Simulation summary

At the harmonic transition-state theory on RPBE//rev-vdW-DF2 level, Ru(CH2CHCHCH2)(CO)3* + O* → Ru(CH2CHCHCH2)(CO)2* + CO2* on Ru(0001) predosed to 10.1 O per nm² (1.59 nm² cell) (remark: a ligand is bound by another atom than usual; the barrier may be too high, as the path starts above the reactants' lowest state; the barrier may be too low, as DFT didn't follow the whole path; a lower path may have been missed; may be too fast, as any rise to the separated fragments isn't counted) shows a log10 of the forward rate coefficient in s⁻¹ per surface site at 200 °C, for unit coverages of the reactants of 3.5, a log10 of the forward rate coefficient in s⁻¹ per surface site at 300 °C, for unit coverages of the reactants of 5.6 and a log10 of the forward rate coefficient in s⁻¹ per surface site at 400 °C, for unit coverages of the reactants of 7.1. According to harmonic transition-state theory on r²SCAN+rVV10//rev-vdW-DF2, BHI2(a) → BHI(a) + I(a) on the Mo(111) facet (remark: the same calculation in rev-vdW-DF2 missed its lab check on barriers; the saddle is mainly another motion than the bond's breaking; a reactant or product has no intact minimum; further bonds break past the saddle) has a lg(k_fwd/s⁻¹) at 200 °C of 12.2, a lg(k_fwd/s⁻¹) at 300 °C of 12.3, a lg(k_fwd/s⁻¹) at 400 °C of 12.3 and a log10 γ at 300 °C, γ = reaction probability per gas-surface collision of 0.0.